DFT results

Formula  Symmetry  Case  Method  Remark  Theoretical optical (excitonic) gap [eV]  experiment
rock-salt lead selenide  Fm-3m  geometry from r2SCAN plus rVV10 nonlocal correlation  G0W0 and the Wannier-Mott model, for the lowest exciton, which may be dark or indirect  with the binding by the Wannier–Mott model  0.87  band gap = 0.27 eV (cubic, 300 K)